Calculated properties

Compound  Space group  Theory  Remark  Mixing energy relative to Y2Pt6Si and Y2Pd6Si in the R-3m structure [meV per atom]
Y2Pd3Pt3Si  P1  AM05  doubtful: it includes the strain energy of another functional's geometry  -15.75